Calculated properties

Formula & Space group & Functional & Remark & Mixing energy relative to BaPbO$_{3}$ and BaZrO$_{3}$ in the I4/mcm structure [meV per atom] \\
\hline
Ba$_{2}$ZrPbO$_{6}$ & I4/m & PBEsol0 & doubtful: it includes the strain energy of another functional's geometry & -12.75 \\